Hg2AsBr (Pmma)
functional: a learned potential, which relaxed it where DFT didn't
volume of the structure optimised with an ML potential alone: 29.85 A^3/atom
E$_{form}$ (relaxed and evaluated with an ML potential): -0.235 eV per atom
ML-predicted energy above hull at the ML-relaxed geometry: 27 meV/atom

Ag$_{5}$Mn$_{4}$O$_{10}$ (P1)
functional: a learned potential, which relaxed it where DFT didn't
volume of the structure optimised with an ML potential alone: 11.48 A^3/atom
E$_{form}$ (relaxed and evaluated with an ML potential): -1.056 eV per atom
ML-predicted energy above hull at the ML-relaxed geometry: 127 meV/atom

Co$_{9}$Fe$_{8}$Y$_{2}$ (R$\bar{3}$m)
functional: a learned potential, which relaxed it where DFT didn't
volume of the structure optimised with an ML potential alone: 13.06 A^3/atom
E$_{form}$ (relaxed and evaluated with an ML potential): -0.104 eV per atom
ML-predicted energy above hull at the ML-relaxed geometry: 27 meV/atom

B$_{6}$Co$_{5}$Ta$_{7}$ (P6/mmm)
functional: a learned potential, which relaxed it where DFT didn't
volume of the structure optimised with an ML potential alone: 11.47 A^3/atom
E$_{form}$ (relaxed and evaluated with an ML potential): -0.496 eV per atom
ML-predicted energy above hull at the ML-relaxed geometry: 136 meV/atom

As$_{2}$NiSrV (P4/nmm)
functional: the learned potential PET-OMATPES, at its own relaxed structure and not DFT's
volume of the structure optimised with an ML potential alone: 19.31 A^3/atom
E$_{form}$ (relaxed and evaluated with an ML potential): -0.764 eV per atom
ML-predicted energy above hull at the ML-relaxed geometry: 36 meV/atom

H$_{4}$O$_{3}$Rb$_{2}$ (Pm)
functional: a learned potential, which relaxed it where DFT didn't
volume of the structure optimised with an ML potential alone: 13.02 A^3/atom
E$_{form}$ (relaxed and evaluated with an ML potential): -1.359 eV per atom
ML-predicted energy above hull at the ML-relaxed geometry: 39 meV/atom

AsTeW (R$\bar{3}$m)
functional: a learned potential, which relaxed it where DFT didn't
volume of the structure optimised with an ML potential alone: 21.90 A^3/atom
E$_{form}$ (relaxed and evaluated with an ML potential): -0.067 eV per atom
ML-predicted energy above hull at the ML-relaxed geometry: 64 meV/atom

AlIr$_{2}$La$_{6}$ (Immm)
functional: the learned potential PET-MAD, at its own relaxed structure and not DFT's
volume of the structure optimised with an ML potential alone: 29.39 A^3/atom
E$_{form}$ (relaxed and evaluated with an ML potential): -0.554 eV per atom
ML-predicted energy above hull at the ML-relaxed geometry: 36 meV/atom

B$_{8}$CaN$_{4}$O$_{7}$ (C2)
functional: the learned potential PET-MAD, at its own relaxed structure and not DFT's
volume of the structure optimised with an ML potential alone: 9.98 A^3/atom
E$_{form}$ (relaxed and evaluated with an ML potential): -2.189 eV per atom
ML-predicted energy above hull at the ML-relaxed geometry: 53 meV/atom

KTl3Se2 (C2/m)
functional: a learned potential, which relaxed it where DFT didn't
volume of the structure optimised with an ML potential alone: 30.72 A^3/atom
E$_{form}$ (relaxed and evaluated with an ML potential): -0.531 eV per atom
ML-predicted energy above hull at the ML-relaxed geometry: 47 meV/atom

C$_{3}$Li$_{5}$Nb$_{4}$ (P$\bar{3}$m1)
functional: a learned potential, which relaxed it where DFT didn't
volume of the structure optimised with an ML potential alone: 15.79 A^3/atom
E$_{form}$ (relaxed and evaluated with an ML potential): -0.310 eV per atom
ML-predicted energy above hull at the ML-relaxed geometry: 104 meV/atom

Mn$_{2}$OsP$_{2}$ (P$\bar{4}$m2)
functional: the learned potential PET-OMATPES, at its own relaxed structure and not DFT's
volume of the structure optimised with an ML potential alone: 13.33 A^3/atom
E$_{form}$ (relaxed and evaluated with an ML potential): -0.461 eV per atom
ML-predicted energy above hull at the ML-relaxed geometry: 112 meV/atom

Hf5CoIn3 (P63/mcm)
functional: the learned potential PET-OMATPES, at its own relaxed structure and not DFT's
volume of the structure optimised with an ML potential alone: 20.54 A^3/atom
E$_{form}$ (relaxed and evaluated with an ML potential): -0.228 eV per atom
ML-predicted energy above hull at the ML-relaxed geometry: 56 meV/atom

Cl$_{4}$OV$_{2}$ (C2/m)
functional: the learned potential PET-OMATPES, at its own relaxed structure and not DFT's
volume of the structure optimised with an ML potential alone: 19.39 A^3/atom
E$_{form}$ (relaxed and evaluated with an ML potential): -1.746 eV per atom
ML-predicted energy above hull at the ML-relaxed geometry: 112 meV/atom

Fe$_{4}$Na$_{6}$O$_{9}$ (P1)
functional: a learned potential, which relaxed it where DFT didn't
volume of the structure optimised with an ML potential alone: 13.23 A^3/atom
E$_{form}$ (relaxed and evaluated with an ML potential): -1.732 eV per atom
ML-predicted energy above hull at the ML-relaxed geometry: 63 meV/atom

LiCu2As2 (I4/mmm)
functional: the learned potential PET-MAD, at its own relaxed structure and not DFT's
volume of the structure optimised with an ML potential alone: 16.43 A^3/atom
E$_{form}$ (relaxed and evaluated with an ML potential): -0.246 eV per atom
ML-predicted energy above hull at the ML-relaxed geometry: 19 meV/atom